compound, case, functional, remark, result
alpha-gallium nitride, "Ru_i defect, charge +1, spin 1/2, about Cs symmetry, nucleus: Ga with 4 N at 1.83 to 2.08 Å and 1 Ru at 2.28 Å, 2.28 Å from the atom with the most spin", r2SCAN on HSE06 geometries, this charge is never the stable one, ⁶⁹Ga nuclear quadrupole coupling eQV_zz/h -69.5 MHz; net unpaired spin inside the atomic Voronoi polyhedron -0.003 electrons
pristine Mo(110), "band of the C-C stretch of CH bonded to two C and Ru (mixed with the bend of CH bonded to two C and Ru; the higher in wavenumber of 2 such; 2 modes per cell) at the reacting site after the step RuCp2 → Ru(C5H5)* + C5H5*, supercell cross-section 1.1 nm²", r2SCAN+rVV10, such values missed their lab check in r2SCAN+rVV10; the product may have lower forms, intensity-weighted average harmonic wavenumber 1370 1/cm; harmonic wavenumber after deuteration (H → D) 1337 1/cm
aqueous-phase reaction AlCl2(H2O)-NHAl(OH)2(H2O) + H2O2 breaking the Al-N bond but not the O-O bond of H2O2 (cluster model of AlN), "3 additional explicit waters, etchant concentration 1 mol/L, via initial coordination of the entering group to the metal", ωB97M-V/SMD//B3LYP-D4, "this method missed its lab check; includes the metal's uptake of water; the metal may hold too few waters; forms with a further bridge, which can be much lower, were left out", "free energy of the pre-reaction complex with respect to the isolated reactants at 25 °C -21.2 kJ/mol; Gibbs free energy of the first transition state (Al-O bond formation and H transfer) relative to the separated reactants at 25 °C 13.3 kJ/mol; ΔG(separated reactants → intermediate) at 25 °C, with the bond still intact and a new ligand other than water on the metal 0.0 kJ/mol; free energy of the second transition state (Al–N bond breaking) relative to the isolated reactants at 25 °C 55.7 kJ/mol; Gibbs free energy of the product complex relative to the separated reactants at 25 °C -55.1 kJ/mol"
"Ru(0001), with a quarter layer of O in hcp hollows (2×2)", "band of the Ru-O stretch of O bonded to three Ru and Ti (the lower in wavenumber of 2 such; 2 modes per cell) at the reacting site after the step Ti(NMe2)4 → Ti(NMe2)3* + NMe2*, 1.0 nm² cell", r2SCAN+rVV10, such values missed their lab check in r2SCAN+rVV10; the product may have lower forms, intensity-weighted average harmonic wavenumber 430 1/cm; harmonic wavenumber after deuteration (H → D) 408 1/cm
polar orthorhombic (Pca21) HfO2 with Mg on 3.12% of the cation sites and Mo on 3.12% of the cation sites, "stress-free, one quasi-random Hf30MgMoO64 cell, single domain, axis 1 the long one and 3 along the polarization as counted from fluorite", DFT-HSE06, not checked against measurements, stiffness coefficient C11 308 GPa; stiffness coefficient C22 397 GPa; stiffness coefficient C33 394 GPa; stiffness coefficient C23 121 GPa; stiffness coefficient C13 79 GPa; stiffness coefficient C12 113 GPa
zincblende Si0.5Ge0.5, "Au_Si defect, an ordered alloy, charge 0, spin 1/2, about Cs symmetry, nucleus: Si with 4 Ge at 2.35 to 2.40 Å, 4.78 Å from the atom with the most spin", DFT-HSE06, not the lowest state that a search found; the ground state is unsure; sensitive to the k-mesh, net unpaired spin inside the atomic Voronoi polyhedron -0.011 electrons; site-projected net spin of s character (PAW sphere) -0.001 electrons; p-orbital spin population in the atom's PAW sphere -0.005 electrons
m-hafnium oxide, "C_O–Vac_O, O sites with 4 Hf ligands, mean bond length 2.20 Å, and 3 Hf ligands, mean bond length 2.08 Å, net spin moment 1 μB when the charge is +3 and 0 μB when it is +2, metastable geometry at charge +3", r2SCAN + one-dimensional multiphonon theory with HSE06 coupling, "it has rearranged away from the named sites; one charge is never the lowest (negative U); the host also self-traps holes; the repulsion is overstated; such values missed their lab check badly, and real capture can be far faster", "σ_p (direct multiphonon, 300 K, q = +2) 1.6e-20 cm²"
amorphous In-Ga-Zn oxide (In:Ga:Zn = 2:3:1), "O atom (neighbours Ga at 1.98 Å (which has 5 O), Zn at 2.04 Å (4 O), In at 2.09 Å (5 O), In at 2.21 Å (6 O)), defect-free, quenched sample 8, 1 eV broadening, energy scale calibrated to ZnO's measured peak", r2SCAN with half a core hole, not checked against measurements; a learned potential made the glass, "O K-edge σ_abs at peak 1 of 2 0.78 Mb; σ_peak (O K-edge, 2nd of 2 peaks) 1.20 Mb"
"zinc-blende-type GaN alloyed with Zn and Ge at cation fractions of 12.5% and 12.5%, respectively", "σ = 0, single SQS configuration, Ga36Zn6Ge6N48", DFT-PBEsol, not checked against measurements, a-axis length 4.500 Å
gas-phase dissociative ionization e⁻ + Cu(nacnac)(NCMe) → Cu(nacnac) + MeCN⁺ + 2 e⁻, "NCMe: acetonitrile, nacnac: N,N'-dimethyl-2,4-pentanediiminato", ωB97M-V//ωB97X-D3(BJ), not checked against measurements, thermodynamic energy threshold E_thr at 0 K 12.69 eV
the transition state of the gas-phase silylation MoO2(acac)2 + SiHCl3 → MoO2(SiCl3)(acac) + Hacac, "singlet path; Hacac: acetylacetone (enol), acac: acetylacetonate", ωB97X-D3(BJ), -, interatomic distance R(Mo-O) of the cleaving bond 2.04 Å; Mayer bond order of the breaking Mo–O bond 0.56; interatomic distance R(H-Si) of the cleaving bond 1.79 Å; Mayer bond order of the breaking H–Si bond 0.43; distance between the Mo and Si atoms of the bond being made 2.87 Å; Mayer bond order of the forming Mo-Si bond 0.45
protonolysis reaction SiBr3NH2(g) + NH3(g) → SiBr2(NH2)2(g) + HBr(g), -, ωB97X-D3(BJ), -, R_Si–Br (reacting bond in reactant 1) 2.19 Å; Mayer's bond order for the reacting silicon-bromine bond in the first-listed reactant 1.21; Hirshfeld charge of Si in the first reactant 0.32 e; length of the reacting H–N bond in the second reactant 1.01 Å; Mayer bond order of the second reactant's reacting hydrogen–nitrogen bond 1.00